Simulation summary

With GGA-PBE, we obtain for a sheet of YCl (space group R-3m) (2 layers) an electronic DOS in a window of about ±0.2 eV centered on the Fermi energy of 1.592 states/eV per atom.
Calculations on the (001) surface plane of palladium monosilicide (PdSi) (space group P2_13) (9.8 Å film) with GGA-PBEsol yield an electronic DOS in a window of about ±0.2 eV centered on the Fermi energy of 0.379 states/eV per atom.
With GGA-PBE, we obtain for MoGeSi(110) (space group I4mm) (6.9 Å film) an electronic DOS in a window of about ±0.2 eV centered on the Fermi energy of 0.709 states/eV per atom.
With GGA-PBEsol, we obtain for Heusler MnRh2Sn (space group Fm-3m) an electronic DOS in a window of about ±0.2 eV centered on the Fermi energy of 0.525 states/eV per atom, a Fermi velocity averaged over the Fermi surface of 4.130 10⁵ m/s, a spin polarization around the Fermi energy of 2.01 % and a largest local spin magnetic moment μ_spin of 3.640 μ_B.
With PBE+D3(BJ), we obtain for a 2D sheet of Ti4S4TeSe3 (space group P3m1) (2 layers) an electronic DOS in a window of about ±0.2 eV centered on the Fermi energy of 0.275 states/eV per atom.
With GGA-PBE, we obtain for a (10-10) surface slab of Fe-Ni compound Fe2Ni (about 10 Å thick ({211} on the underlying cubic axes), with Al for the outermost Fe) an electronic DOS in a window of about ±0.2 eV centered on the Fermi energy of 0.964 states/eV per atom, a spin polarization around the Fermi energy of -32.47 % and a largest local spin magnetic moment μ_spin of 2.186 μ_B.
With GGA-PBEsol, we obtain for BeGePAs (space group R3m) an electronic DOS in a window of about ±0.2 eV centered on the Fermi energy of 0.083 states/eV per atom, a shear modulus (VRH average) of 51.11 GPa, a modulus of elasticity (Hill average) of 126.7 GPa, a C11 of 151.4 GPa, a C12 of 56.93 GPa and a C13 of 36.46 GPa.
With GGA-PBEsol, we obtain for ilmenite-type cobalt(II) titanate(0001) (13.8 Å film) an electronic DOS in a window of about ±0.2 eV centered on the Fermi energy of 0.697 states/eV per atom, a spin polarization around the Fermi energy of -100 % and a largest local spin magnetic moment μ_spin of 2.397 μ_B.
With GGA-PBE, we obtain for tetragonal tungsten disilicide(001) (space group I4/mmm) (3.9 Å film) an electronic DOS in a window of about ±0.2 eV centered on the Fermi energy of 1.132 states/eV per atom.
With GGA-PBE, we obtain for the (100) surface plane of Au-Al compound AuAl (space group P2_1/m) (12.8 Å film) an electronic DOS in a window of about ±0.2 eV centered on the Fermi energy of 0.273 states/eV per atom.
Calculations on L12 AgPt3(111) (space group Pm-3m) (9.1 Å film) with r2SCAN+rVV10 yield an electronic DOS in a window of about ±0.2 eV centered on the Fermi energy of 0.787 states/eV per atom.
With GGA-PBE, we obtain for the (11-20) surface plane of molybdenum mononitride (MoN) (space group P6_3/mmc) (4.3 Å film) an electronic DOS in a window of about ±0.2 eV centered on the Fermi energy of 0.475 states/eV per atom.
Calculations on face-centered cubic ruthenium metal(001) (13.2 Å film) with GGA-PBEsol yield an electronic DOS in a window of about ±0.2 eV centered on the Fermi energy of 1.332 states/eV per atom.
Calculations on TaWGeSi3(010) (space group Amm2) (4.6 Å film) with GGA-PBE yield an electronic DOS in a window of about ±0.2 eV centered on the Fermi energy of 0.784 states/eV per atom.
With GGA-PBEsol, we obtain for the (110) surface plane of Ni-Cu-Al compound NiCuAl (space group I4mm) (10.3 Å film) an electronic DOS in a window of about ±0.2 eV centered on the Fermi energy of 0.508 states/eV per atom.
With GGA-PBEsol, we obtain for the (001) surface of GaAl2 (space group C2/c) (6.9 Å film) (remark: doubtful) an electronic DOS in a window of about ±0.2 eV centered on the Fermi energy of 0.322 states/eV per atom.